Calculated properties

We ran GW (G₀W₀@HSE06) on wolframite-type scandium orthotantalate in P2/c and found that its calculated direct gap E_g,dir is 6.487 eV.
We ran QSGW on KLaZrTiO6 in F-43m and found that its calculated direct gap E_g,dir is 4.769 eV.
We ran B3LYP on trigonal Al3NP2 in P3m1 (on the lattice of Ga3NP2) and found that its calculated direct gap E_g,dir is 1.563 eV.
When monoclinic CsNaZnS2 in C2/c (+3% uniaxial strain along [100]) is calculated with r2SCAN0, the calculated direct gap E_g,dir is 4.526 eV.